Crystal & Space group & System & Functional & Density of states at the Fermi level [states/(eV atom)] \\
\hline
CoSi2 & Fm-3m & randomly placed Sb atoms on Si sites, 12.1 per 100 lattice sites, or 18% of the Si sites & r2SCAN on PBEsol geometries & 0.27 \\